Calculated properties

According to r2SCAN+rVV10 with HSE06 band edges, Pnma ZrPtGe(001) on Pc Ag2ZnSiS4(010) (remark: this method failed a lab check: a barrier's change between two metals on one substrate) has an n-type Schottky barrier of 1.42 eV and a p-type Schottky barrier of 1.56 eV.

According to r2SCAN+rVV10, CuAu-I-type MnPt(101) grown on tetragonal MgF2(101) (remark: this method failed a lab check: work of separation) has a work of interfacial separation of 1.00 J/m².

According to r2SCAN+rVV10, B2 YbIn(110) grown on cubic BP(110) (remark: this method failed a lab check: work of separation) has a work of interfacial separation of 2.10 J/m².

At the r²SCAN level, Os on top of BP(001) shows an interfacial energy γ of 2.12 J/m².

At the r2SCAN+rVV10 with HSE06 band edges level, an orthorhombic Sc2Se3(001)/rhombohedral LaAlO3(10-14) junction shows a valence band offset (Sc2Se3 relative to LaAlO3) of 2.18 eV and a conduction band offset (Sc2Se3 relative to LaAlO3) of -1.81 eV.

According to r2SCAN+rVV10 with HSE06 band edges, Cmcm TaB(001) on Fm-3m CaO(100) (remark: this method failed a lab check: a barrier's change between two metals on one substrate) has an n-type Schottky barrier of 1.09 eV and a p-type Schottky barrier of 4.22 eV.

At the r2SCAN+rVV10 with HSE06 band edges level, Fm-3m CaTe(100) on I-42d SiO2(110) shows a valence band offset (CaTe relative to SiO2) of 4.66 eV and a conduction band offset (CaTe relative to SiO2) of -1.14 eV.

According to r2SCAN+rVV10 with HSE06 band edges, P63/mmc SrCuAs(10-10) on F-43m GaSb(100) has a valence band offset (SrCuAs relative to GaSb) of 0.379 eV and a conduction band offset (SrCuAs relative to GaSb) of 0.289 eV.

At the r²SCAN level, Sc6Fe2Pb in Immm shows a r2SCAN-calculated adhesion work W_adh at the interface with MgO(001) of 0.78 J/m², an interface energy with MgO(001) (r2SCAN) of 1.54 J/m² and a W_adh/(2γ_film) on MgO(001) calculated with r²SCAN of 0.32.

At the HSE06 + spin-orbit coupling level, Al0.1875Ga0.8125As0.25P0.75/Al0.75Ga0.25P on GaP(001) shows a conduction band offset (Al0.75Ga0.25P relative to Al0.1875Ga0.8125As0.25P0.75) of -0.347 eV, a valence band offset (Al0.1875Ga0.8125As0.25P0.75 relative to Al0.75Ga0.25P) of 0.547 eV, a calculated band gap of Al0.1875Ga0.8125As0.25P0.75 of 2.01 eV and a calculated band gap of Al0.75Ga0.25P of 2.21 eV.

At the r²SCAN level, the (211) PaAu3 surface in Fm-3m shows a vacuum work function of 3.81 eV.

At the r2SCAN+rVV10 level, a W(110) coating on Ti-terminated CaTiO3(010) (orthorhombic perovskite type) shows an interfacial separation of 1.57 Å.

At the r²SCAN level, TiNbC2 in R-3m shows a mass of Ni taken up in step 1 relative to initial sample mass of 8.9 %.

At the HSE06 + spin-orbit coupling level, SiGe (Ge content 43.75%)/SiGe (Ge content 59.375%), strained to Si (001) shows a conduction band offset (Si0.40625Ge0.59375 relative to Si0.5625Ge0.4375) of 0.0628 eV, a valence band offset (Si0.5625Ge0.4375 relative to Si0.40625Ge0.59375) of -0.166 eV, a calculated band gap of Si0.5625Ge0.4375 of 0.816 eV and a calculated band gap of Si0.40625Ge0.59375 of 0.713 eV.

According to r2SCAN+rVV10, P-3m1 TiSe2(0001) on P-62m NaO(10-10), fit 2 has a shortest interfacial contact distance of 2.89 Å and an interface dipole potential step ΔV of 2.24 eV.

According to r2SCAN+rVV10 with HSE06 band edges, I-42d AgInSe2(110) on Fm-3m K2S(110) has a valence band offset (AgInSe2 relative to K2S) of 0.751 eV and a conduction band offset (AgInSe2 relative to K2S) of -1.72 eV.

At the r2SCAN+rVV10 with HSE06 band edges level, Fm-3m VN(100) on F-43m AlSb(100) (remark: this method failed a lab check: a barrier's change between two metals on one substrate) shows an n-type Schottky barrier of 1.15 eV and a p-type Schottky barrier of 0.400 eV.

According to r2SCAN+rVV10, hexagonal TaB2(0001) grown on trigonal TiTe2(0001) has a work of interfacial separation of 1.79 J/m², a shortest interfacial contact distance of 2.75 Å and a V_CPD of -0.117 eV.

At the r2SCAN+rVV10 with HSE06 band edges level, I4/mcm Hf2Ge(112) on Fm-3m Be2C(111) (remark: this method failed a lab check: a barrier's change between two metals on one substrate) shows an n-type Schottky barrier of 1.18 eV and a p-type Schottky barrier of 0.733 eV.

At the r2SCAN+rVV10 with HSE06 band edges level, a hexagonal PbI2(0001) [4H polytype]/cubic GaAs(110) junction, fit 2 shows a valence band offset (PbI2 relative to GaAs) of -1.46 eV and a conduction band offset (PbI2 relative to GaAs) of -0.564 eV.

At the r2SCAN+rVV10 level, tetragonal CdSnP2(110) grown on cubic BaSnO3(110) shows a work of interfacial separation of 1.36 J/m², a shortest interfacial contact distance of 2.07 Å and an interface dipole potential step ΔV of 0.441 eV.

At the r2SCAN+rVV10 level, orthorhombic Bi2GeO5(100) grown on orthorhombic Ge2ON2(110) shows a work of interfacial separation of 2.00 J/m², a shortest interfacial contact distance of 1.79 Å and an interface dipole potential step ΔV of -1.88 eV.

At the r2SCAN+rVV10 with HSE06 band edges level, a cubic Si(111)/calcium ferrite-type SrIn2O4(100) junction shows a valence band offset (Si relative to SrIn2O4) of 2.93 eV and a conduction band offset (Si relative to SrIn2O4) of 0.560 eV.

According to r2SCAN+rVV10 with HSE06 band edges, a tetragonal Ba4Sb2O(001)/cubic BaSe(100) junction has a valence band offset (Ba4Sb2O relative to BaSe) of 1.41 eV and a conduction band offset (Ba4Sb2O relative to BaSe) of -0.299 eV.